Computed values

Calculations on interstitial H near the interface of GeO2 on Ge(001) (0.3 Å into the amorphous GeO2 from interface 1, bonded to 1 O at charge +1, bonded to 1 Ge at charge -1) with TASK (remark: one site in one model; includes a wider rearrangement of the stack; the H stays a proton, with its electrons on the stack's own atoms; not converged with the cell's size; the same calculation in HSE06 missed its lab check) yield an effective correlation energy U (charge 0) of -2.57 eV.
With DFT (r2SCAN), we obtain for interstitial F near the interface of amorphous HfO2 on amorphous InGaZn4O7 (4.6 Å into the amorphous HfO2 from interface 1, bonded to 2 Hf at charge +1, bonded to 3 Hf at charge -1) (remark: one site in one model; includes a wider rearrangement of the stack; involves a charge at which the stack's own anions bond to each other; its depth differs with its charge; the same calculation in HSE06 missed its lab check) an effective correlation energy U (charge 0) of -0.17 eV.
With HISS, we obtain for interstitial O atom in the vicinity of the a-Al2O3/a-InGa3Zn2O8 interface (6.9 Å from interface 2 in a-InGa3Zn2O8, bonded to 2 O for q = +2 and to 1 Ga + 2 In for q = -2) (remark: one site in one model; includes a wider rearrangement of the stack; the defect moves or rebonds away from this site; not converged with the cell's size; its depth differs with its charge; the same calculation in HSE06 missed its lab check) an effective correlation energy U (charge 0) of 0.79 eV and an effective correlation energy U (charge -1) of -0.98 eV.
With DFT (r2SCAN), we obtain for V_N near the Si3N4/GaN(1-100) interface (d_int = 0.5 Å in GaN (interface #2), 1NN shell: 3 Ga, 1 Si) (remark: one site in one model; includes a wider rearrangement of the stack; not converged with the cell's size; the same calculation in HSE06 missed its lab check) an effective correlation energy U (charge +1) of 1.41 eV.
Calculations on Ga vacancy (V_Ga) near the heterojunction of pseudomorphic In0.5Ga0.5As with InP(001) (5.2 Å into the In0.5Ga0.5As from interface 1, site bonded to 4 As) with hybrid DFT (HSE06) (remark: one site in one model; a broken-symmetry spin state; this method missed its lab check) yield an effective correlation energy U (charge -2) of 0.32 eV.
Calculations on interstitial H near the SiO2/Si(001) interface (depth 0.5 Å in Si (interface 1), bonded to 2 Si in charge state +1 and to 1 Si in charge state -1) with DFT (r2SCAN) (remark: one site in one model; its depth differs with its charge; the same calculation in HSE06 missed its lab check) yield an effective correlation energy U (charge 0) of 0.16 eV.
With TASK, we obtain for interstitial O atom in the vicinity of the a-HfO2/a-Al2O3 interface (4.9 Å from interface 1 in a-Al2O3, coordinated by 2 Al and 1 O in the 0 charge state and by 3 Al in the -2 charge state) (remark: one site in one model; the defect moves or rebonds away from this site; not converged with the cell's size; its depth differs with its charge; the same calculation in HSE06 missed its lab check) an effective correlation energy U (charge -1) of -0.44 eV.
With hybrid DFT (HSE06), we obtain for Ga vacancy (V_Ga) near the heterojunction of pseudomorphic Al0.5Ga0.5N with GaN(0001) (in Al0.5Ga0.5N, 1.0 Å from interface 2 (GaN (000-1), N face, against Al0.5Ga0.5N), 4 N neighbours) (remark: one site in one model; a broken-symmetry spin state; this method missed its lab check) an effective correlation energy U (charge 0) of 0.67 eV.
With TASK, we obtain for a Ga vacancy near the interface of SiO2 on GaN(1-100) (6.2 Å into the GaN from interface 2, at a site bonded to 4 N) (remark: one site in one model; the same calculation in HSE06 missed its lab check) an effective correlation energy U (charge -1) of 0.51 eV and an effective correlation energy U (charge -2) of 0.50 eV.
Calculations on V_O near the a-SiO2/β-Ga2O3(-201) interface (5.7 Å from interface 1 in a-SiO2, coordinated by 2 Si) with hybrid DFT (HSE06) (remark: one site in one model; not converged with the cell's size; this method missed its lab check) yield an effective correlation energy U (charge +1) of -1.92 eV.
Calculations on interstitial O near the interface of Al2SiO5 on GaN(0001) (1.3 Å into the amorphous Al2SiO5 from interface 2, the N face, (000-1), of GaN against Al2SiO5, bonded to 2 Al + 1 Si at charge +2, bonded to 3 Al at charge -2) with TASK (remark: one site in one model; the defect moves or rebonds away from this site; the same calculation in HSE06 missed its lab check) yield an effective correlation energy U (charge +1) of 0.56 eV.
Calculations on N replacing O near the interface of an amorphous Al2O3 layer on amorphous InGaZnO4 (d = 6.6 Å from interface 2 into a-InGaZnO4, first shell 2 Ga / 1 In / 1 Zn) with DFT (r2SCAN) (remark: one site in one model; includes a wider rearrangement of the stack; not converged with the cell's size; an unsure charge correction; the same calculation in HSE06 missed its lab check) yield an effective correlation energy U (charge +4) of 0.63 eV.
With HISS, we obtain for oxygen interstitial (O_i) in a-In-Ga-Zn-O with In:Ga:Zn = 1:2:1 (at a site where it rests at charge 0 as a peroxide ion, with O bonded to Ga at 1.91 Å, Zn at 1.94 Å, and O bonded to Ga at 1.87 Å) (remark: a learned potential made the glass; not checked against measurements, and a related check on crystals missed; a single hole may be bound too weakly; one site in one model; includes a lasting rearrangement of the glass) an effective correlation energy U of -0.82 eV.
With TASK, we obtain for In on Al's site near the interface of Al2O3 on As-terminated In0.5Ga0.5As(001) (0.2 Å into the amorphous Al2O3 from interface 1, the upper As-terminated (001) face of In0.5Ga0.5As against Al2O3, at a site bonded to 1 As + 4 O) (remark: one site in one model; includes a wider rearrangement of the stack; not converged with the cell's size; the same calculation in HSE06 missed its lab check) an effective correlation energy U (charge -1) of 0.21 eV.
With DFT (r2SCAN), we obtain for near-interface O vacancy in HfSiO4/Si(001) (in a-HfSiO4 at a distance of 7.1 Å from interface 1, where the upper Si(001) surface meets HfSiO4, position coordinated to 2 Hf and 1 Si) (remark: one site in one model; a nearby site is lower; a lower state of another sort isn't counted; not converged with the cell's size; a lower structure may be missing; the same calculation in HSE06 missed its lab check) an effective correlation energy U (charge +1) of -1.64 eV.
With r2SCAN+rVV10, we obtain for an O vacancy in the interfacial region between an amorphous Al2O3 film and the SnO(001) substrate (1.5 Å from interface 2 in a-Al2O3, coordinated by 3 Al) (remark: one site in one model; a lower structure may be missing; the same calculation in HSE06 missed its lab check) an effective correlation energy U (charge +1) of 0.08 eV.
Calculations on interstitial O atom in the vicinity of the a-ZrO2/a-Al2O3 interface (on the a-Al2O3 side, 5.1 Å from interface 2, bonds: 2 O at charge +2, 3 Al at charge -2) with hybrid DFT (HSE06) (remark: one site in one model; the defect moves or rebonds away from this site; not converged with the cell's size; this method missed its lab check) yield an effective correlation energy U (charge -1) of -0.61 eV.
Calculations on interstitial N atom in the vicinity of the SiO2/Si3N4 interface (site in a-SiO2 at 1.7 Å from interface no. 1, coordinated by 3 Si in the +1 state and by 2 Si in the -3 state) with HISS (remark: one site in one model; includes a wider rearrangement of the stack; the defect moves or rebonds away from this site; not converged with the cell's size; its depth differs with its charge; the same calculation in HSE06 missed its lab check) yield an effective correlation energy U (charge 0) of 1.23 eV, an effective correlation energy U (charge -1) of 0.76 eV and an effective correlation energy U (charge -2) of 0.14 eV.
With TASK, we obtain for La on Hf's site near the interface of monoclinic HfO2(001) on amorphous SiO2 (depth 0.9 Å into m-HfO2 measured from interface 2, 7 O neighbours) (remark: one site in one model; involves a charge at which the stack's own anions bond to each other; the same calculation in HSE06 missed its lab check) an effective correlation energy U (charge 0) of 0.15 eV.
Calculations on a Ge vacancy near the SiO2/Si0.5Ge0.5(001) interface (Si0.5Ge0.5 strained to Si) (d_int = 6.4 Å in Si0.5Ge0.5 (interface #1), 1NN shell: 2 Ge, 2 Si) with TASK (remark: one site in one model; a nearby site is lower; a lower state of another sort isn't counted; the same calculation in HSE06 missed its lab check) yield an effective correlation energy U (charge 0) of 0.62 eV, an effective correlation energy U (charge -1) of 0.34 eV and an effective correlation energy U (charge -2) of 0.54 eV.
Calculations on O_i in a-In-Ga-O (In:Ga = 1:5) (site hosting a peroxo group at defect charge 0, one O having Ga neighbors at 1.97 and 2.01 Å, its partner Ga at 1.95 Å and In at 2.23 Å) with HSE06 (relaxed in HSE06) (remark: a learned potential made the glass; not checked against measurements, and a related check on crystals missed; one site in one model) yield an effective correlation energy U of -1.20 eV.
Calculations on substitutional N at the C site near the interface between SiO2 and the polar faces of 4H-SiC (SiO2 on silicon-face (0001) 4H-SiC, site in the SiC 3.9 Å away from interface 1, with 4 nearest-neighbour Si) with HISS (remark: one site in one model; a charge may be bound only by the small cell; the same calculation in HSE06 missed its lab check) yield an effective correlation energy U (charge 0) of -0.24 eV.
With TASK, we obtain for an As vacancy near the interface of Al2O3 on Ga-terminated GaAs(001) (1.7 Å into the GaAs from interface 1, the upper cation-terminated (001) face of GaAs against Al2O3, at a site bonded to 4 Ga) (remark: one site in one model; the defect moves or rebonds away from this site; includes a wider rearrangement of the stack; a lower state of another sort isn't counted; not converged with the cell's size; the same calculation in HSE06 missed its lab check) an effective correlation energy U (charge +1) of 1.22 eV and an effective correlation energy U (charge 0) of -0.26 eV.
With TASK, we obtain for an O vacancy near the interface of amorphous La2O3 on amorphous SiO2 (4.6 Å into the amorphous SiO2 from interface 2, at a site bonded to 2 Si) (remark: one site in one model; the same calculation in HSE06 missed its lab check) an effective correlation energy U (charge -1) of -0.29 eV.